Simulation summary

- LaCuHf2N4 (space group Cmcm, #63), missing La atom: HSE transition level above valence band (-2/-3) 0.56 eV, transition level below conduction band (-2/-3) 0.44 eV
- SrTeO4 (space group Pbcn, #60), substitutional N on the O site, on the 8d position, fractional coordinates 0.19, 0.46, 0.57: r2SCAN with HSE06 band edges transition level above valence band (+1/0) 0.18 eV, transition level below conduction band (+1/0) 4.14 eV, transition level above valence band (0/-1) 2.29 eV, transition level below conduction band (0/-1) 2.03 eV
- stibnite-type BiSbSe3, substitutional Pb on the Bi site, in the growth regime where the defect forms most readily: r2SCAN+rVV10 with HSE06 band edges formation energy with Fermi level at valence band top (charge +1) 0.15 eV, formation energy with Fermi level at valence band top (charge -1) 0.82 eV
- Cs3NiF7 (space group P4/mbm, #127), (2 1 0) surface plane, outermost layer Cs, subsurface CsF (out of CsNiF), F and 2 F, from the bulk band edges: r2SCAN+U ionization potential 5.91 eV